r2SCAN+rVV10 gives an isolated W adatom on Au(111) under 3% biaxial compressive strain (remark: a lower site may have been missed) a distance to the nearest Au atom (at the easiest hop's saddle) of 2.63 Å, a height above the clean surface's outermost atom (at the easiest hop's saddle) of 2.01 Å, a Bader charge (at the easiest hop's saddle) of 0.66 e and a magnitude of its Hirshfeld spin moment (at the easiest hop's saddle) of 3.74 μB.